Simulation summary

When the gas-phase reaction AgCl(CNMe) → AgCl + CNMe (CNMe: methyl isocyanide) is calculated with PBE0-D3(BJ), the Ag-L bond length in the reactant (L = leaving ligand, bound through C) is 2.009 angstrom, the total bond order to the leaving ligand (Wiberg-Mayer analysis) is 0.51, the relaxed force constant of the bond that breaks is 166 N/m, the q_Bader(leaving ligand) in the reactant is 0.14 e and the vertical electronic dissociation energy (unrelaxed fragments) is 169 kJ mol⁻¹.
We ran PBE0-D3(BJ) on the gas-phase reaction Ag(hfac)(C2H4) → Ag(hfac) + C2H4 (hfac: hexafluoroacetylacetonato) and found that its Ag-L bond length in the reactant (L = leaving ligand, bound through C) is 2.202 angstrom, its total bond order to the leaving ligand (Wiberg-Mayer analysis) is 0.65, its q_Bader(leaving ligand) in the reactant is 0.10 e and its vertical electronic dissociation energy (unrelaxed fragments) is 140 kJ mol⁻¹.